DFT results

Formula & Symmetry & Case & Functional & Result \\
\hline
Ir$_{2}$PtCoGe$_{2}$Si$_{6}$ & Pm, no. 6 & -3% biaxial strain in the (001) plane, other dimensions held & HSE06 & computed energy band gap 0.00 eV \\
SnGe3C6 & R3m & - & LDA & cell volume per atom 11.3 Å³ per atom \\
Ca$_{2}$Ba$_{2}$As$_{2}$O & I4/mmm, no. 139 & - & r2SCAN & orientationally averaged effective hole mass (harmonic average) 0.300 m_0 \\
AlGa$_{2}$PSe$_{3}$ & Cm, no. 8 & on the lattice of Ga2AlAsSe3 & HSE06 & computed smallest direct gap 1.344 eV \\